Computed values

Mo1 Si1 V2 (space group Ama2); r2SCAN (remark: doubtful: two programs disagree under PBEsol); refractive index at a wavelength of 589 nm: 4.377; extinction coefficient κ (λ = 589 nm): 3.824
S1 Se1 V1 (space group Pm), AFM, alternating (001) planes; rev-vdW-DF2; electronic density of states near the Fermi level (within about 0.4 eV): 0.617 states/eV per atom; spin polarisation in the vicinity of the Fermi level: -8.47 %; maximum local spin moment: 0.631 μ_B; ΔE with respect to the FM-initialized state: 0.01 meV per V atom